[rev-vdW-DF2] α-cristobalite SiO2(101) with 4.9 single silanols per nm², band of the O-H stretch of weakly hydrogen-bonded OH bonded to Si (one mode per cell) at the reacting site before the step O-HfCl3* + H → O-HfCl2* + HCl (earlier: HfCl4 binds at O-H and loses Cl as HCl), 1.6 nm² cell: mean length of the bonds involved in the stretch = 0.974 Å